Calculations on RbKO2H2 (I4/m, no. 87) with r2SCAN shifted to the HSE06 gap yield a refractive index at long wavelengths of 1.57, an electronic permittivity of 2.46, a refractive index at 589 nm of 1.58, a birefringence at long wavelengths of 0.008, a birefringence at 589 nm of 0.007 and a Abbe number of 56.
With r2SCAN shifted to the HSE06 gap, we obtain for GaSr3N3 (Pnma, no. 62) a refractive index at long wavelengths of 2.44, an electronic permittivity of 5.97, a refractive index at 589 nm of 2.75, a birefringence at long wavelengths of 0.058, a birefringence at 589 nm of 0.289 and an onset of direct absorption at 1 per μm of 2.12 eV.